clean β-Ga₂O₃(010) surface, surface Ga atom (bonded to 3 O, and to Cl of the adsorbate; 0.3 Å below the adsorbate-free surface's top heavy atom) beside reacted MoO2Cl2 (split into ClMoO2 (on Ga and O) and Cl (on Ga)), 0.73 nm⁻² coverage
functional: HSE06 ΔSCF on r2SCAN+rVV10 geometries
remark: its lab check passed, but had no case like this; the surface is metastable, as it has a lower form; its calibration, in a metal, may not carry over; other products may be lower
Ga 2p3/2 binding energy (referenced to the vacuum level of the adsorbate-free surface, calibrated to one measured line): 1123.36 eV

tantalum nitride (TaN) [#189], Gaᵢ migration
functional: PBEsol on r2SCAN geometries
remark: not checked against measurements; may not be converged with the cell's size
transition-state solution energy of Ga, highest saddle, vs. elemental bulk Ga: 10.65 eV

the transition state of the gas-phase protolysis MoI4 + CH3OH → Mo(CH3O)I3 + HI, triplet path
functional: ωB97X-D3(BJ)
d(H–I) of the forming bond: 1.73 angstrom
MBO of the forming H–I bond: 0.73

a-In-Ga-O (cation ratio In:Ga = 2:1), O atom (bonded to 3 In and 1 Ga; 2.45 Å from the defect) at an O vacancy holding one H (charge -1; as H on metal; the missing O was bonded to 2 In and 2 Ga; nearest metals In at 1.9 Å, Ga at 2.1 Å, In at 2.2 Å, Ga at 2.3 Å and Ga at 3.4 Å)
functional: LAK on r2SCAN geometries
remark: such values missed their lab check; a learned potential made the glass; it may ionize in a larger cell; metals trap two of the electrons, and in HSE06 such forms are almost never as stable as charge +1; includes a lasting rearrangement of the glass
¹⁷O NMR quadrupolar coupling parameter C_Q: 3.88 MHz